First-principles data

At the DFT-r2SCAN level, Mg2Ir3Zn6 (space group #12) shows an a-axis length of 8.869 Å, a length of lattice vector b of 3.710 Å and a length of lattice vector c of 9.742 Å.